| compound | space group | system | functional | remark | result |
|---|---|---|---|---|---|
| gaseous SnCl2(SMe) | - | name: dichloro(methanethiolato)tin | ωB97M-V//ωB97X-D3(BJ) | not checked against measurements | adiabatic electron affinity 3.63 eV |
| interstitial O near the interface of orthorhombic HfO2(100) on amorphous SiO2 | - | 1.3 Å into the amorphous SiO2 from interface 1, bonded to 1 O + 1 Si at charge 0, bonded to 1 Hf + 1 Si at charge -2 | DFT-r2SCAN | one site in one model; a metastable level in HSE06; the same calculation in HSE06 missed its lab check | ε(0/-1) − E_VBM (orthorhombic HfO2) 1.73 eV; ε(-1/-2) − E_VBM (orthorhombic HfO2) 0.81 eV |
| hexagonal Pd2Si | P-62m, hexagonal | stoichiometric crystal | PBEsol + transition-state theory with r2SCAN vibrations | the same calculation in r2SCAN missed its lab check on diffusion in compounds; the vibrations may not be converged with the k-points; the crystal distorts easily, so it may depend on the cell; may be far off, as the crystal is nearly unstable; a lower path may exist | log10 D_Si (cm²/s) at 100 °C, ∥ c, net transport, not tracer -18.0; log10 D_Si (cm²/s) at 300 °C, ∥ c, net transport, not tracer -14.2; log10 D_Si (cm²/s) at 400 °C, ∥ c, net transport, not tracer -13.3 |
| wurtzite Al0.75Sc0.25N with Gd on 8.33% of the cation sites | - | stress-free, one quasi-random Al32Sc12Gd4N48 cell | r2SCAN+rVV10 | - | effective coordination of Al atoms 4.0; mean bond length around Al 1.910 Å; effective coordination of Gd atoms 4.1; mean bond length around Gd 2.232 Å; effective coordination of Sc atoms 4.0; mean bond length around Sc 2.086 Å |
| methylated a-SiO2 slab modeling SiOCH, bearing 2.8 Si-CH3 groups and 1.4 OH groups per nm² | - | reaction O-H* + Mo(cht)(CO)3 → O-Mo(CO)3(cht·H)* (Mo(cht)(CO)3 = tricarbonyl(cycloheptatriene)molybdenum), 1.45 nm² cell, gas at 10 Pa | transition-state theory on rev-vdW-DF2//r2SCAN+rVV10 | this method missed its lab check on sticking probabilities; a lower path may exist; a structure isn't fully relaxed; one patch of a glass that a learned potential made; the slab may have a lower form | Arrhenius activation energy of the surface reaction starting from the adsorbed state at 250 °C 0.76 eV; log10 of the surface reaction rate constant relative to the adsorbed state, k in s⁻¹, T = 250 °C 4.6; log10(k_rev/s⁻¹) at 250 °C 7.5; log10 of the site-normalized forward reaction rate in s⁻¹ at 250 °C, treating the reaction as irreversible -3.9 |
| bare Ir(111) | - | reaction OH* → O* + H* (ligand's decomposition on a metal; following H2O → OH* + H), 1.02 nm² cell | r2SCAN+rVV10 | - | forward reaction barrier, E_a,fwd 1.03 eV; backward reaction barrier 1.29 eV |
| aqueous-phase conversion of [InCl2(H2O)4]⁺ to [InCl2(OH)(H2O)3] with release of H⁺ | - | - | PBE0-D3(BJ)/SMD//B3LYP-D4 with 12 explicit outer waters | the same calculation in ωB97M-V/SMD missed its lab check; the method's mean absolute error on like measurements is 2.2 log units | negative base-10 logarithm of the acid dissociation constant at 25 °C 6.4 |
| HfO2/SiO2 on Si(001) | - | Si atom (bonded to 1 H at 1.55 Å, 2 O at 1.71 to 1.73 Å and 2 Si at 2.36 to 2.43 Å; bonded to the added H; 0.3 Å into the Si from the Si/SiO2 interface at the channel's upper face) at interstitial H (charge -1; 0.4 Å into the Si from the Si/SiO2 interface at the channel's upper face) in a stack | r2SCAN ΔSCF on HSE06 geometries | atoms' shifts narrowly missed their lab check; one small model of the interface; the frozen core made Si's shifts 12% too large in test molecules | XPS binding-energy shift of Si 2p from the same atom's defect-free value -1.14 eV |
| two-atom system of uncharged F and Se in free space | - | lowest electronic state found, head-on collision, by centre-of-mass energy | scalar-relativistic r2SCAN | not checked against measurements | minimum approach distance at an energy of 1 eV 1.354 Å; minimum approach distance at an energy of 3 eV 1.303 Å; minimum approach distance at an energy of 10 eV 1.192 Å; minimum approach distance at an energy of 30 eV 1.040 Å; minimum approach distance at an energy of 100 eV 0.841 Å; minimum approach distance at an energy of 300 eV 0.636 Å |
| nitrogen substituting for oxygen in amorphous InGaZnO4 with a low density of 4.75 g/cm³ | - | charge 0, with N bonded to Ga at 1.90 Å, In at 2.08 Å, In at 2.13 Å | DFT-r2SCAN | a learned potential made the glass | net charge on that N (Bader partitioning) -1.12 e |
| reaction of adsorbed SiH4 with adsorbed Cl to form adsorbed SiH3 and adsorbed HCl on the Si-terminated (111) surface of TiSi2 in the C54 structure | - | - | harmonic transition-state theory on r2SCAN+rVV10//rev-vdW-DF2 | the same calculation in rev-vdW-DF2 missed its lab check on barriers; a pose with a barely broken bond is lower | 200 °C forward rate constant per site at unit coverages, log10(k/s⁻¹) 1.4; 300 °C forward rate constant per site at unit coverages, log10(k/s⁻¹) 3.0; 400 °C forward rate constant per site at unit coverages, log10(k/s⁻¹) 4.1 |
| thermal atomic layer deposition of TaSi2 from Ta(CH3O)5 followed by SiH4 on the Si-terminated TaSi2(10-12) surface | - | doses: 10 Pa for 2 s then 100 Pa for 10 s, with 5 s purges | a mean-field microkinetic model on RPBE//rev-vdW-DF2 (worse than guessing on published processes) | this model missed its lab check; growth from the precursor alone may be false; the model has no sink for the precursor's carbon, so any that stays limits growth; saturation is unsure, as dense layers rebuild the surface; no growth of TaSi2; that may be false, as this functional puts deposition too far uphill | net Si gain per ALD cycle at a substrate temperature of 100 °C 0.00 atoms/nm²; net Ta gain per ALD cycle at a substrate temperature of 100 °C 0.00 atoms/nm²; net Si gain per ALD cycle at a substrate temperature of 200 °C 0.00 atoms/nm²; net Ta gain per ALD cycle at a substrate temperature of 200 °C 0.00 atoms/nm²; net Si gain per ALD cycle at a substrate temperature of 300 °C 0.00 atoms/nm²; net Ta gain per ALD cycle at a substrate temperature of 300 °C 0.00 atoms/nm² |
| α-Al2O3 | R-3c, rhombohedral | Fe substituting for Al, charge 0, spin 5/2, about C3 symmetry, nucleus: Al with 6 O at 1.85 to 1.97 Å, 2.82 Å from the atom with the most spin, mean of 3 alike | PBEsol on HSE06 geometries | the isotropic part lacks core polarization | isotropic hyperfine parameter a for ²⁷Al 1.06 MHz; ²⁷Al dipolar hyperfine coupling b (A_∥ = a_iso + 2b) 0.84 MHz |
| electron-impact ion-pair formation from gas-phase MoO2Cl(OH) yielding MoO2Cl⁺ and OH⁻ | - | - | ωB97M-V//ωB97X-D3(BJ) | not checked against measurements | thermodynamic energy threshold E_thr at 0 K 12.23 eV |
| initially unpassivated, dimerized germanium (100) in the buckled p(2×2) structure, after adsorbing 4.7 bromine atoms per nm² | - | 1.28 nm² cell | r2SCAN+rVV10 | from a provisional projection | ICOHP_avg,before of retained Ge–Ge back bonds for surface Ge that ends up bonded to 1 added Br -4.86 eV; mean ICOHP of remaining germanium–germanium back bonds after the modification at surface Ge attached to 1 added Br -4.91 eV |
| 4H-SiC | - | Y substituting for Si, 4H polytype, charge 0, spin 1/2, on the quasi-cubic site of Si, about Cs symmetry, nucleus: C with 4 Si at 1.86 to 1.90 Å, 2.72 Å from the atom with the most spin, mean of 2 alike | DD-PBE0 on HSE06 geometries | - | isotropic HFCC for ¹³C 11.4 MHz; b(¹³C) (where A∥ = a + 2b) 6.85 MHz; net unpaired spin inside the atomic Voronoi polyhedron 0.059 electrons |
| bare Si(100), with buckled dimers (p(2×2)) | - | one impact of a neutral 5 eV F atom, incident along the normal, on a line that passes 1.79 Å from Si at the top and 0.84 Å from Si 1.4 Å below the top, slab at 0 K, at the moment of the greatest force on the projectile | PBEsol on r2SCAN geometries | not checked against measurements; one trajectory, not a mean | potential energy change ΔE_pot from the resting slab and far-off projectile -1.44 eV |
| Br-doped Cu(110) (one substitutional dopant, site 3.7 Å below the surface) | - | - | BEEF-vdW on rescaled rev-vdW-DF2 geometries | the same calculation in rev-vdW-DF2 missed its lab check on pure metals | reaction energy for substituting Br for Cu, consuming HBr(g) and yielding ½ H2(g) and Cu(s) 2.25 eV |
| the aqueous cleavage of the Si-O bond of Si(OH)3-OSi(OH)F2 (a cluster model of SiO2) by acid hydrolysis with H3O⁺ | - | 3 further explicit waters, etchant at 1 mol/L, associative path | PBE0-D3(BJ)/SMD//B3LYP-D4 | this method missed its lab check; the change with temperature is unreliable; probably too high, as the hydronium must stay beside the bond | log10 of the pseudo-first-order Eyring rate constant per bond in s⁻¹ at 80 °C and 1 mol/L etchant -1.7; log10 of the pseudo-first-order Eyring rate constant per bond in s⁻¹ at 160 °C and 1 mol/L etchant -0.8 |
| AlCl3 adsorbed on β-Si3N4(0001) with 6.0 F and 6.0 NH per nm² | - | coverage 0.67 per nm², intact | r2SCAN+rVV10 | - | shortest bond from adsorbate Al to surface F 1.88 Å; largest Δr(Al–Cl) upon adsorption 0.035 Å |
| amorphous In-Ga-Zn oxide (In:Ga:Zn = 1:1:2) | - | H atom (neighbours Zn at 1.75 Å (which has 3 O), In at 1.90 Å (4 O), Zn at 1.98 Å (3 O); nearest O at 2.57 and 2.78 Å) at an O vacancy holding two H (charge +2; as one H on metal and a hydroxyl; the missing O was bonded to 1 In and 3 Zn; nearest metals Zn at 2.0 Å, Zn at 2.0 Å, In at 2.1 Å, Zn at 2.4 Å and Zn at 3.6 Å) | LAK on r2SCAN geometries | such values missed their lab check, which had only other elements; a learned potential made the glass | ²H QCC (C_Q) 0.043 MHz; electric field gradient asymmetry parameter 0.72 |
| 2H-MoS2 (P63/mmc) with As on 6.25% of the S sites (2.3×10²¹ cm⁻³) | - | bulk layered crystal, periodic array of neutral dopants, at the undoped r2SCAN+rVV10 lattice, no spin-orbit coupling | HSE06 on r2SCAN+rVV10 geometries | not checked against measurements; the band is ill-defined at some k-points | unfolded spectral weight at the Fermi level 64 %; As-projected weight of the band at E_F 8.0 %; band weight on replaced host atom (undoped, at FS) 2.4 % |
| Pt2Si in the amorphous state | - | melt-quenched, atoms at rest | LDA + Kubo-Greenwood on PBEsol geometries | the same calculation in r2SCAN missed its lab check on glasses; even the perfect host changes shape in PBEsol, so it may not keep this structure; a learned potential made the glass | ρ(T → 0) 158 μΩ-cm |
| the gas-phase dissociative ionization e⁻ + EtCOOH → CH3CH2CO⁺ + OH + 2 e⁻ | - | parent molecule: propionic acid | B2GP-PLYP-D3(BJ)//ωB97X-D3(BJ) | this method's mean absolute error is over its lab check's limit | thermodynamic energy threshold E_thr at 0 K 11.29 eV |